Simulation summary

According to PBEsol, the (11-20) surface of Zr3MoAl2N2 in P3m1 (7.9 Å film) has a density of electronic states g(E) within roughly 0.2 eV on either side of the Fermi level of 0.581 states/eV per atom. According to r2SCAN, the (10-10) surface of Zr3Ir2RhAl3 in P-62m (18.3 Å film) has a density of electronic states g(E) within roughly 0.2 eV on either side of the Fermi level of 0.616 states/eV per atom. According to r2SCAN+rVV10, a (110)-oriented Fe₇Ga₃ surface in C2/m (slab thickness = 10.5 Å) has a density of electronic states g(E) within roughly 0.2 eV on either side of the Fermi level of 0.477 states/eV per atom and a largest on-site spin moment of 3.003 μ_B. At the r2SCAN+D4 level, a (110)-oriented La₅Cu₄Zn surface in P4/mmm (slab thickness = 7.6 Å) shows a density of electronic states g(E) within roughly 0.2 eV on either side of the Fermi level of 0.965 states/eV per atom. According to LDA (VWN), W₂ReS₅Se in Cm has a density of electronic states g(E) within roughly 0.2 eV on either side of the Fermi level of 0.414 states/eV per atom. At the HSE06 level, a (10-10)-oriented Pd₆Sn₂Si surface in P-62m (slab thickness = 18.0 Å) shows a density of electronic states g(E) within roughly 0.2 eV on either side of the Fermi level of 0.218 states/eV per atom. According to r2SCAN, the (100) surface of Ti2Nb5Mo in I4/mmm (11.4 Å film) has a density of electronic states g(E) within roughly 0.2 eV on either side of the Fermi level of 1.478 states/eV per atom. According to HSE06, MgPd₂Ga in Fm-3m has a density of electronic states g(E) within roughly 0.2 eV on either side of the Fermi level of 0.311 states/eV per atom and a mean Fermi velocity ⟨vF⟩ of 11.02 10⁵ m/s. According to r2SCAN, Mg₄Sn₃ in Immm has a density of electronic states g(E) within roughly 0.2 eV on either side of the Fermi level of 0.354 states/eV per atom. At the PBEsol level, a (001)-oriented Ba₃Pd₃Cu surface in C2/m (slab thickness = 14.9 Å) shows a density of electronic states g(E) within roughly 0.2 eV on either side of the Fermi level of 0.344 states/eV per atom. At the MS-PBEl level, BaAgF₆ in C2/m shows a density of electronic states g(E) within roughly 0.2 eV on either side of the Fermi level of 0.374 states/eV per atom. According to r2SCAN, a (110) film of LaYInGa (about 8 Å thick, with Sn for the outermost In) has a density of electronic states g(E) within roughly 0.2 eV on either side of the Fermi level of 0.738 states/eV per atom. At the PBEsol level, a (110)-oriented ScRhCuAl surface in F-43m (slab thickness = 10.9 Å) shows a density of electronic states g(E) within roughly 0.2 eV on either side of the Fermi level of 0.606 states/eV per atom. At the AM05 level, the (100) surface of FePt2Ni in I-4m2 (9.3 Å film) shows a density of electronic states g(E) within roughly 0.2 eV on either side of the Fermi level of 1.117 states/eV per atom, a spin polarization ratio near the Fermi energy of -46.87 % and a largest on-site spin moment of 3.225 μ_B. At the r2SCAN+D3(BJ) level, a nanosheet of Ta₅Se₂ in I4/mmm (layer count 2) shows a density of electronic states g(E) within roughly 0.2 eV on either side of the Fermi level of 0.605 states/eV per atom. According to LDA, a thin film exposing the (001) face of ScNiAl₂ (~13 Å thick, outermost Al replaced by Sn) (remark: doubtful: the average over energy may be far from the value at the Fermi level itself, and can even change the other way) has a density of electronic states g(E) within roughly 0.2 eV on either side of the Fermi level of 0.748 states/eV per atom.